First-principles data

α-aluminium oxide (space group R-3c, #167), calcium at the aluminum position, charge 0, spin 1/2, about C1 symmetry, nucleus: Al with 6 O at 1.80 to 2.03 Å, 1.96 Å from the atom with the most spin by DFT-HSE06 (remark: the isotropic part lacks core polarization) -> ²⁷Al isotropic hyperfine coupling constant -14.5 MHz, ²⁷Al dipolar hyperfine coupling b (A∥ = a_iso + 2b) -0.56 MHz
aluminum nitride (AlN), hydrogen interstitial defect paired with calcium at the aluminum position, charge +1, spin 1/2, about C1 symmetry, nucleus: Al with 4 N at 1.85 to 1.94 Å, 1.94 Å from the atom with the most spin by PBEsol on HSE06 geometries (remark: the isotropic part lacks core polarization) -> ²⁷Al isotropic hyperfine coupling constant -15.5 MHz, ²⁷Al dipolar hyperfine coupling b (A∥ = a_iso + 2b) 0.73 MHz